First-principles data

Crystal, Space group, Method, Remark, ΔE_mix vs. P4/mmm V4CrMn and P4/mmm Ta4CrMn [meV per atom]
Ta2V2CrMn, P4mm, MS-B86bl, doubtful: it includes the strain energy of another functional's geometry, 24.29